Calculated properties

orthorhombic CdPI (Cmcm, orthorhombic) was studied in HSE06+D3(BJ), where its calculated bandgap energy equals 0.0 eV. UCuAs2 (P4/nmm) was studied in PBEsol, where its density of states within about 0.2 eV of the Fermi energy equals 1.647 states/eV per atom, its electron spin polarization in an energy window around EF equals 81.00 % and its maximum local spin moment equals 1.835 μ_B. Within DD-PBE0, cubic CS2 (Pa-3, cubic) (2 GPa) is found to have a calculated bandgap energy of 4.9 eV. Within vdW-DF2, tetragonal MnRu2PtNi4 (P4/mmm, tetragonal) is found to have a magnetization M of 0.2 μB per atom. Within GW (G₀W₀@HSE06), Hg2SnSiP4 (Aem2) is found to have a calculated bandgap energy of 0.6 eV. Within SevenNet-0 (machine-learned potential), In2GaAs3 (C2/m) (+2% biaxial strain in the (001) plane) (remark: doubtful: this method may have relaxed the cell to another structure than the given one) is found to have an atomic volume of 24 Å³ per atom. C16H4Cl4N4 (P-1) (+0.5% biaxial strain in the (001) plane) was studied in r²SCAN+rVV10 (remark: doubtful), where its directionally averaged hole effective mass (harmonic mean) equals 1.265 m_0. Within PBEsol, orthorhombic Mg3TeSe2 (Immm, orthorhombic) (biaxially strained by +2% in the (010) plane) is found to have an atomic volume of 23 Å³ per atom.